First-principles data

[HISS] B on Si's site near the interface of SiO2 on the polar faces of 4H-SiC, 1.5 Å into the amorphous SiO2 from interface 2, the C face, (000-1), of 4H-SiC against SiO2, at a site bonded to 1 C + 3 O (remark: one site in one model; shallow levels aren't counted): stable charge with the Fermi level at the VBM of 4H-SiC = 1 e, stable charge with the Fermi level at the CBM of 4H-SiC = -1 e
[HSE06] H interstitial near the Al2O3/4H-SiC(0001) interface, a-Al2O3 on 4H-SiC(000-1), C face, interface 2, 0.2 Å into the Al2O3, neighbours 1 C at q = +1, 1 C at q = -1 (remark: one site in one model; shallow levels aren't counted; includes a wider rearrangement of the stack): stable charge with the Fermi level at the VBM of 4H-SiC = 1 e, stable charge with the Fermi level at the CBM of 4H-SiC = -1 e